Simulation summary

CaMgSi in P63mc by DFT (PBEsol) (remark: doubtful) => resistivity ρ at 300 K 52.8 μΩ-cm
NbTiGeSi3 in C2, #5 by DFT (r2SCAN) => resistivity ρ at 300 K 12.6 μΩ-cm
intermetallic NbRhCu4 in F-43m, #216 by DFT (r2SCAN) => resistivity ρ at 300 K 26.3 μΩ-cm
intermetallic BaZnAl3 in I4mm, #107 by DFT (r2SCAN) => resistivity ρ at 300 K 22.7 μΩ-cm